DFT results

InZnBr₃ [Pnma] by r2SCAN+rVV10 => ρ 5.16 g/cm^3, signed distance to the hull of all other phases (positive above) 31 meV per atom, cohesive energy 2.63 eV/atom